Q: What does transition-state theory on optB88-vdW//r²SCAN+rVV10 give for the reaction Hf(NMe2)4 → C8H23HfN4* + H* (by C-H scission; Hf(NMe2)4 = tetrakis(dimethylamido)hafnium) at a full inhibitor layer of bis(dimethylamino)dimethylsilane (bound by SiMe2(NMe2)2 → SiC4H12N* + C2H6N*; 1.3 per nm²), less one molecule per cell, on bare W(110) surface (1.48 nm² supercell, gas pressure 10 Pa) (remark: not checked against measurements; with estimated vibrations)?
A: The activation energy of the reaction from the adsorbed state, from the local Arrhenius slope at 250 °C is 0.43 eV, the lg(k/s⁻¹) for the reaction starting from the adsorbed state, 250 °C is 9.0, the log10(k_rev/s⁻¹) at 250 °C is 4.6 and the log10 of the reaction probability at 250 °C is 0.0.

Q: What does transition-state theory on HSE06-D3(BJ)//r²SCAN+rVV10 give for the reaction O-H* + hexyne → O-(hexyne·H)* (hexyne = 3-hexyne) on non-crystalline SiO2 with 4.1 surface OH groups per square nanometer (1.45 nm² supercell, gas pressure 10 Pa) (remark: r2SCAN+rVV10 missed its lab check on sticking probabilities; one patch of a glass that a learned potential made; the slab has a lower form)?
A: The activation energy of the reaction from the adsorbed state, from the local Arrhenius slope at 250 °C is 1.66 eV, the lg(k/s⁻¹) for the reaction starting from the adsorbed state, 250 °C is -5.0, the log10(k_rev/s⁻¹) at 250 °C is -9.4 and the log10 of the reaction probability at 250 °C is -13.6.

Task: estimate the transition-state theory on ωB97M-V//r²SCAN+rVV10 result for the reaction O-H* + MoO2Cl2 → O-MoO2Cl* + HCl at a full inhibitor layer of butanethiol (bound by BuSH + OH* → C4H9S* + H2O; 3.3 per nm²), less one molecule per cell, on amorphous HfO2 with 6.7 OH per nm² (1.19 nm² cell, gas at 10 Pa) (remark: not checked against measurements; one patch of a glass that a learned potential made; with estimated vibrations).
Answer: activation energy of the reaction from the adsorbed state, from the local Arrhenius slope at 400 °C 0.59 eV, lg(k/s⁻¹) for the reaction starting from the adsorbed state, 400 °C 8.8, log10(k_rev/s⁻¹) at 400 °C 11.0 and log10 of the reaction probability at 400 °C -0.4

Task: estimate the transition-state theory on r²SCAN+rVV10 result for the reaction C5H14NSi* + NH3 → SiMe3(NMe2) + NH2* at a full inhibitor layer of (dimethylamino)trimethylsilane (bound by SiMe3(NMe2) → SiC5H14N* + ½ H2; 1.9 per nm²) on bare Ru(0001) surface (1.57 nm² supercell, gas pressure 10 Pa) (remark: this method missed its lab check on layers' densities and losses).
Answer: activation energy of the reaction from the adsorbed state, from the local Arrhenius slope at 250 °C 1.39 eV, log₁₀ of the Arrhenius prefactor for the surface reaction starting from the adsorbed state, in s⁻¹, at 250 °C 13.4, lg(k/s⁻¹) for the reaction starting from the adsorbed state, 250 °C 0.0, log10(k_rev/s⁻¹) at 250 °C 2.5, activation energy from the local Arrhenius slope for gaseous product desorption at 250 °C 0.98 eV and log10 of the prefactor of desorption of the gaseous product in s⁻¹ at 250 °C 19.1

Q: What does transition-state theory on optB88-vdW//r²SCAN+rVV10 give for the reaction N-H* + HfCl4 → N-HfCl3* + HCl at a full inhibitor layer of 2,2,6,6-tetramethyl-3,5-heptanedione (enol) (bound by Hthd + NH2* → C11H19O2* + NH3; 1.7 per nm²) on amorphous Si3N4 with 4.3 NH2 and 4.3 NH per nm² (1.16 nm² cell, gas at 10 Pa) (remark: not checked against measurements; a higher saddle may lie on the way; its edge-sharing tetrahedra may be unusually reactive; one patch of a glass that a learned potential made; the slab has a lower form; with estimated vibrations)?
A: The activation energy of the reaction from the adsorbed state, from the local Arrhenius slope at 250 °C is 2.71 eV, the lg(k/s⁻¹) for the reaction starting from the adsorbed state, 250 °C is -15.3 and the log10 of the reaction probability at 250 °C is -27.5.

Q: What does transition-state theory on r²SCAN+rVV10 give for the reaction [C4H10O3P]* + Mo(cht)(CO)3 → [C4H10O3P]Mo(cht)(CO)2* + CO (Mo(cht)(CO)3 = tricarbonyl(cycloheptatriene)molybdenum) at a full inhibitor layer of butylphosphonic acid (bound by BuPO3H2 → PC4H10O3* + ½ H2; 5.9 per nm²), less one molecule per cell, on bare Mo(110) surface (1.54 nm² supercell, gas pressure 10 Pa) (remark: not checked against measurements; a structure isn't fully relaxed; from a constrained structure, not a true saddle; the reference layer relaxed to a lower form; with estimated vibrations)?
A: The activation energy of the reaction from the adsorbed state, from the local Arrhenius slope at 250 °C is 4.77 eV, the log₁₀ of the Arrhenius prefactor for the surface reaction starting from the adsorbed state, in s⁻¹, at 250 °C is 9.7, the lg(k/s⁻¹) for the reaction starting from the adsorbed state, 250 °C is -36.2 and the log10 of the reaction probability at 250 °C is -49.7.

Task: estimate the transition-state theory on optB88-vdW//r²SCAN+rVV10 result for the reaction [C4H9S]* + HfCp2Cl2 → Cl* + [C4H9S]Hf(C5H5)2Cl (HfCp2Cl2 = dichlorobis(cyclopentadienyl)hafnium) at a full inhibitor layer of butanethiol (bound by BuSH → C4H9S* + ½ H2; 6.1 per nm²) on bare Cu(111) surface (1.48 nm² supercell, gas pressure 10 Pa) (remark: not checked against measurements; a structure isn't fully relaxed; an inhibitor lifts off the surface, over an unknown barrier; from a constrained structure, not a true saddle; its electronic state is in doubt; with estimated vibrations).
Answer: activation energy of the reaction from the adsorbed state, from the local Arrhenius slope at 250 °C 2.67 eV, lg(k/s⁻¹) for the reaction starting from the adsorbed state, 250 °C -13.1 and log10 of the reaction probability at 250 °C -25.6

Q: What does transition-state theory on HSE06-D3(BJ)//r²SCAN+rVV10 give for the reaction Mo(CO)6 → Mo(CO)5* + CO at a full inhibitor layer of butylamine (bound by BuNH2 + OH* → C4H10N* + H2O; 3.6 per nm²) on non-crystalline Al2O3 with 7.2 surface OH groups per square nanometer (1.11 nm² supercell, gas pressure 10 Pa) (remark: not checked against measurements; an unconfirmed saddle; one patch of a glass that a learned potential made; the slab has a lower form; with estimated vibrations)?
A: The activation energy of the reaction from the adsorbed state, from the local Arrhenius slope at 250 °C is 1.31 eV, the lg(k/s⁻¹) for the reaction starting from the adsorbed state, 250 °C is -1.4, the log10(k_rev/s⁻¹) at 250 °C is 11.2 and the log10 of the reaction probability at 250 °C is -14.1.

Task: estimate the transition-state theory on optB88-vdW//r²SCAN+rVV10 result for the reaction [C4H7O]* + Mo(cht)(CO)3 → [C4H7O]Mo(cht)(CO)2* + CO (Mo(cht)(CO)3 = tricarbonyl(cycloheptatriene)molybdenum) at a full inhibitor layer of butanal (bound by butanal → C4H7O* + ½ H2; 5.6 per nm²) on clean (100)-oriented TiN surface (1.78 nm² supercell, gas pressure 10 Pa) (remark: not checked against measurements; a spectator ligand has slipped on or left its metal; its electronic state is in doubt; with estimated vibrations).
Answer: activation energy of the reaction from the adsorbed state, from the local Arrhenius slope at 250 °C 3.04 eV and lg(k/s⁻¹) for the reaction starting from the adsorbed state, 250 °C -18.5

Task: estimate the transition-state theory on optB88-vdW//r²SCAN+rVV10 result for the reaction MoCl5 → MoCl4* + Cl* at a full inhibitor layer of aniline (bound by aniline → aniline*; 1.8 per nm²), less one molecule per cell, on bare Pt(111) surface (1.67 nm² supercell, gas pressure 10 Pa) (remark: not checked against measurements; with estimated vibrations).
Answer: activation energy of the reaction from the adsorbed state, from the local Arrhenius slope at 400 °C 0.18 eV, lg(k/s⁻¹) for the reaction starting from the adsorbed state, 400 °C 11.9 and log10(r_fwd / s⁻¹) per site at 400 °C, reverse reaction neglected 4.1

Task: estimate the transition-state theory on optB88-vdW//r²SCAN+rVV10 result for the reaction O-H* + MoCl5 → O-MoCl4* + HCl at a full inhibitor layer of bis(dimethylamino)dimethylsilane (bound by SiMe2(NMe2)2 + H* → SiC4H12N* + C2H7N; 1.4 per nm²) on Cu2O(100) with 5.6 bridging OH per nm² (a model of copper's native oxide) (1.43 nm² cell, gas at 10 Pa) (remark: not checked against measurements; an unconfirmed saddle; with estimated vibrations).
Answer: activation energy of the reaction from the adsorbed state, from the local Arrhenius slope at 400 °C 0.74 eV, lg(k/s⁻¹) for the reaction starting from the adsorbed state, 400 °C 7.7, log10(k_rev/s⁻¹) at 400 °C 6.5 and log10 of the reaction probability at 400 °C 0.0